Computed values

crystal; space group; functional; result
CsTlCoCl4; P2_1/m; r²SCAN+U+rVV10; "electron DOS effective mass 13 mₑ; effective density of states in the conduction band at 300 K 1.2e+21 cm⁻³; E(next same-spin CB) − E(lowest CB) 0.00 eV; mh* 1.9 mₑ; hole DOS mass mdh 2.1 mₑ; effective DOS Nv (T = 300 K) 7.5e+19 cm⁻³"
C9H12N8; P-1; r²SCAN+rVV10; "electron DOS effective mass 5.6 mₑ; effective density of states in the conduction band at 300 K 3.3e+20 cm⁻³; energy of the next conduction band above the lowest one 0.05 eV; mh* 20 mₑ; hole DOS mass mdh 13 mₑ; effective DOS Nv (T = 300 K) 1.2e+21 cm⁻³"
Rb6NiSi2O8; P-1; r²SCAN+U; "electron DOS effective mass 7.9 mₑ; effective density of states in the conduction band at 300 K 5.6e+20 cm⁻³; energy of the next conduction band above the lowest one 0.51 eV; hole DOS mass mdh 30 mₑ; effective DOS Nv (T = 300 K) 4.1e+21 cm⁻³; VB1–VB2 splitting 0.03 eV"
Rb2CoPdCl6; R-3m; r²SCAN+U; "electron DOS effective mass 0.73 mₑ; effective density of states in the conduction band at 300 K 1.6e+19 cm⁻³; E(next same-spin CB) − E(lowest CB) 1.33 eV; spin splitting between the conduction band edges 2.00 eV; mh* 2.2 mₑ; hole DOS mass mdh 4.7 mₑ"
CdFe2I2Br6; P-3; r²SCAN+U+rVV10; "electron DOS effective mass 20 mₑ; effective density of states in the conduction band at 300 K 2.3e+21 cm⁻³; E(next same-spin CB) − E(lowest CB) 0.00 eV; mh* 4.1 mₑ; hole DOS mass mdh 6.0 mₑ; effective DOS Nv (T = 300 K) 3.7e+20 cm⁻³"
columbite-type SnO2; -; DFT (r2SCAN); "electron DOS effective mass 0.21 mₑ; effective density of states in the conduction band at 300 K 2.4e+18 cm⁻³; energy of the next conduction band above the lowest one 4.73 eV; mh* 4.2 mₑ; hole DOS mass mdh 9.7 mₑ; effective DOS Nv (T = 300 K) 7.5e+20 cm⁻³"
C7H6ClNO5; P21; r²SCAN+rVV10; "electron DOS effective mass 6.1 mₑ; effective density of states in the conduction band at 300 K 3.8e+20 cm⁻³; energy of the next conduction band above the lowest one 0.00 eV; mh* 35 mₑ; hole DOS mass mdh 23 mₑ; effective DOS Nv (T = 300 K) 2.9e+21 cm⁻³"
titanite-type CaAlTaO5; -; DFT (r2SCAN); "electron DOS effective mass 1.6 mₑ; effective density of states in the conduction band at 300 K 5.2e+19 cm⁻³; energy of the next conduction band above the lowest one 0.10 eV; mh* 3.1 mₑ; hole DOS mass mdh 5.0 mₑ; effective DOS Nv (T = 300 K) 2.8e+20 cm⁻³"
Rb2Tl3GaBr6; C2/m; r²SCAN+rVV10; "electron DOS effective mass 0.77 mₑ; effective density of states in the conduction band at 300 K 1.7e+19 cm⁻³; energy of the next conduction band above the lowest one 0.47 eV; mh* 0.80 mₑ; hole DOS mass mdh 1.6 mₑ; effective DOS Nv (T = 300 K) 5.1e+19 cm⁻³"
Ba(BrO3)2; Fdd2; DFT (r2SCAN); "electron DOS effective mass 3.9 mₑ; effective density of states in the conduction band at 300 K 1.9e+20 cm⁻³; energy of the next conduction band above the lowest one 0.00 eV; mh* 8.1 mₑ; hole DOS mass mdh 11 mₑ; effective DOS Nv (T = 300 K) 8.7e+20 cm⁻³"
Sr2CrTaO6; I4/m; r²SCAN+U; "electron DOS effective mass 1.8 mₑ; effective density of states in the conduction band at 300 K 6.1e+19 cm⁻³; E(next same-spin CB) − E(lowest CB) 0.20 eV; mh* 3.2 mₑ; hole DOS mass mdh 4.9 mₑ; effective DOS Nv (T = 300 K) 2.7e+20 cm⁻³"
C10H10N4O2S2; P-1; r²SCAN+rVV10; "electron DOS effective mass 5.4 mₑ; effective density of states in the conduction band at 300 K 3.1e+20 cm⁻³; energy of the next conduction band above the lowest one 0.03 eV; mh* 5.6 mₑ; hole DOS mass mdh 5.7 mₑ; effective DOS Nv (T = 300 K) 3.4e+20 cm⁻³"
Cs2Ag2ThS4; C2/m; r²SCAN+rVV10; "electron DOS effective mass 0.83 mₑ; effective density of states in the conduction band at 300 K 1.9e+19 cm⁻³; energy of the next conduction band above the lowest one 0.52 eV; mh* 1.2 mₑ; hole DOS mass mdh 3.3 mₑ; effective DOS Nv (T = 300 K) 1.5e+20 cm⁻³"
MgV2O2(BO3); Pbam; r²SCAN+U; "electron DOS effective mass 7.6 mₑ; effective density of states in the conduction band at 300 K 5.3e+20 cm⁻³; E(next same-spin CB) − E(lowest CB) 0.00 eV; mh* 22 mₑ; hole DOS mass mdh 16 mₑ; effective DOS Nv (T = 300 K) 1.6e+21 cm⁻³"
Sr2TbPaO6; P2_1/c; DFT (r2SCAN); "electron DOS effective mass 16 mₑ; effective density of states in the conduction band at 300 K 1.5e+21 cm⁻³; energy of the next conduction band above the lowest one 0.00 eV; mh* 1.9 mₑ; hole DOS mass mdh 3.6 mₑ; effective DOS Nv (T = 300 K) 1.7e+20 cm⁻³"
Fr2NaMoBr6; Fm-3m; r²SCAN+U+rVV10; "electron DOS effective mass 0.86 mₑ; effective density of states in the conduction band at 300 K 2e+19 cm⁻³; E(next same-spin CB) − E(lowest CB) 0.28 eV; mh* 2.7 mₑ; hole DOS mass mdh 3.4 mₑ; effective DOS Nv (T = 300 K) 1.6e+20 cm⁻³"